At the r2SCAN+rVV10 level, an unsupported ultrathin film of alpha-phase Ga2O3 (corundum, R-3c) consisting of 4 cation layers parallel to (11-20) (indices based on a 5.0 × 5.0 × 13.4 Å unit cell, bare surfaces) (remark: not checked against measurements) shows a polar displacement of the cations relative to the anions in the film's middle (in-plane magnitude) of 0.204 Å and a polar displacement of the cations relative to the anions in the film's middle (out-of-plane magnitude) of 0.000 Å.